{"formula": "Mg4MnTa3N8", "sg": "R-3m", "xc": "r²SCAN", "heat of formation [eV atom⁻¹]": -1.19}
{"formula": "NbZrGeC", "sg": "P3̄m1, No. 164", "xc": "r²SCAN", "heat of formation [eV atom⁻¹]": -0.74}
{"formula": "Pt₆PdRu", "sg": "P4/mmm, No. 123", "xc": "r²SCAN", "heat of formation [eV atom⁻¹]": -0.02}
{"formula": "Mo₄WNb", "sg": "C2/m, No. 12", "xc": "r²SCAN", "heat of formation [eV atom⁻¹]": -0.07}
{"formula": "U₃PdNa₄N₈", "sg": "C2/m, No. 12", "xc": "r²SCAN", "heat of formation [eV atom⁻¹]": -0.92}
{"formula": "Ni₂Ba₃Sb₄", "sg": "C2/m, No. 12", "xc": "r²SCAN+rVV10", "heat of formation [eV atom⁻¹]": -0.77}
{"formula": "Ga₂CoO₄", "sg": "Imma, No. 74", "xc": "r²SCAN+U", "heat of formation [eV atom⁻¹]": -1.93}
{"formula": "Al₂Pt₄MnMg", "sg": "R3̄m, No. 166", "xc": "r²SCAN", "heat of formation [eV atom⁻¹]": -0.92}
{"formula": "C10H8Cl4CuN2", "sg": "P-1", "xc": "r²SCAN+rVV10", "heat of formation [eV atom⁻¹]": -0.14}
{"formula": "BiAu₈Ca₃", "sg": "P3m1, No. 156", "xc": "r²SCAN", "heat of formation [eV atom⁻¹]": -0.56}
{"formula": "CuLaPO", "sg": "P4/nmm, No. 129", "xc": "r²SCAN", "heat of formation [eV atom⁻¹]": -1.96}
{"formula": "Sr₄Se₃S", "sg": "P4/mmm, No. 123", "xc": "r²SCAN+rVV10", "heat of formation [eV atom⁻¹]": -2.40}
{"formula": "RuNbTi₄", "sg": "C2/m, No. 12", "xc": "r²SCAN", "heat of formation [eV atom⁻¹]": -0.25}
{"formula": "Sc₄SiTe", "sg": "C2/c, No. 15", "xc": "r²SCAN", "heat of formation [eV atom⁻¹]": -0.71}
{"formula": "CrFe₂Ge", "sg": "F4̄3m, No. 216", "xc": "r²SCAN", "heat of formation [eV atom⁻¹]": 0.02}
{"formula": "MnOF", "sg": "C2, No. 5", "xc": "r²SCAN+U", "heat of formation [eV atom⁻¹]": -2.36}